{"formula": "RbBrF2", "sg": "No. 194", "case": "+0.75% shear strain between [0001] and [1-100]", "xc": "vdW-DF3-opt2", "energy relative to the unstrained cell [meV/atom]": -0.010, "shear stress [GPa]": -0.017}
{"formula": "Co2HfSi2", "sg": "No. 139", "xc": "CHGNet 0.3.0 (machine-learned potential)", "remark": "without LO-TO splitting", "top optical phonon [cm-1]": 386}
{"formula": "KAgTe", "sg": "No. 129", "xc": "PBEsol", "remark": "doubtful", "mean electronic relative permittivity": 7.346, "long-wavelength refractive index (mean over directions)": 2.710}
{"formula": "W5Fe", "sg": "No. 123", "xc": "MACE-MPA-0 (machine-learned potential)", "bulk modulus [GPa]": 323}
{"formula": "InGa3AlSb5", "sg": "R3m", "case": "+2% biaxial strain in the (0001) plane", "xc": "r2SCAN", "remark": "without LO-TO splitting", "top optical phonon [cm-1]": 317}
{"formula": "BaHgAsH", "sg": "No. 129", "xc": "PBEsol", "volume [Å³/atom]": 21.6}
{"formula": "VTa2B2", "sg": "P4/mbm", "case": "on the lattice of VMo2B2", "xc": "PBEsol", "resistivity from phonons at 300 K (in the basal plane) [μΩ cm]": 7.616, "resistivity from phonons at 300 K (along c) [μΩ cm]": 5.198, "electron-phonon coupling constant λ": 0.146, "electrons' mean free path at 300 K [nm]": 21.54}
{"formula": "CaCu2Sn2", "sg": "No. 12", "case": "-1% uniaxial strain along [001]", "xc": "r2SCAN", "remark": "without LO-TO splitting", "top optical phonon [cm-1]": 221}